First-principles data

The reaction O-H* + O-Zr(C5H5)(NMe2)2* → (O)2Zr(C5H5)(NMe2)* + HNMe2 (later ligand exchange; following O-H* + ZrCp(NMe2)3 → O-Zr(C5H5)(NMe2)2* + HNMe2; the grafted Zr is bonded to one O and one OH of the surface) on hydroxylated hexagonal La2O3(0001) surface with 10.0 OH/nm² (1.20 nm² cell) was studied in r2SCAN+rVV10 (remark: may be largely strain; other bonds change too), where its length of the new Zr-O bond in the product equals 2.02 Å.
Within r2SCAN+rVV10, the reaction O-Zr(C5H5)(NMe2)2* + OH → O-Zr(C5H5)(NMe2)(OH)* + NMe2 (ligand's substitution by a radical; following O-H* + ZrCp(NMe2)3 → O-Zr(C5H5)(NMe2)2* + HNMe2; the grafted Zr is bonded to one O of the surface) on SiO2(101) surface (α-cristobalite) bearing 4.9 OH/nm² as single silanols (1.63 nm² cell) is found to have a length of the new Zr-O bond in the product of 2.00 Å.
Within r2SCAN+rVV10, the reaction O-Zr(C5H5)(NMe2)2* + H2O → O-Zr(C5H5)(NMe2)(OH)* + HNMe2 (co-reactant's ligand exchange; following O-H* + ZrCp(NMe2)3 → O-Zr(C5H5)(NMe2)2* + HNMe2; the grafted Zr is bonded to two O of the surface) on hydroxylated monoclinic HfO2(-111) with 2.3×10¹⁴ cm⁻² terminal and 2.3×10¹⁴ cm⁻² bridging OH groups (1.31 nm² cell) is found to have a length of the new Zr-O bond in the product of 2.13 Å.